compound; system; method; remark; ΔE_sub [eV]
cinnabar-type mercury selenide; Si substituting for Se, substitution level 1/12; r2SCAN+D3(BJ)-ATM; doubtful: it includes the strain energy of another functional's geometry; 2.5